Simulation summary

Q: What does r2SCAN+rVV10 give for an unsupported w-GaN(0001) film (P6_3mc, 3 cation layers) (2×2 supercell, 3 OH⁻ adsorbed on the positive surface and as many H⁺ on the negative surface per 35 Å² cell) (remark: not checked against measurements)?
A: The tensile surface stress along the 6.37 Å in-plane lattice vector (compression negative) is 1.34 N/m, the surface stress in the in-plane direction orthogonal to the 6.37 Å edge of the surface cell (positive values tensile) is -0.39 N/m and the absolute in-plane shear surface stress parallel to the 6.37 Å cell edge is 0.07 N/m.